Simulation summary

formula & space group & method & static permittivity \\
\hline
Si2CN4 & Aea2 & r2SCAN+D4 & 6.3 \\